Computed values

formula, symmetry, method, principal EFG component Vzz at the Zn site [×10²¹ V/m²], Zn-site field-gradient asymmetry parameter, size of the Zn NMR quadrupolar coupling CQ [MHz], highest ν_NQR(Zn) [MHz]
Sr4Ca3Zn2, #12, r²SCAN, -1.80, 0.92, 5.30, 1.42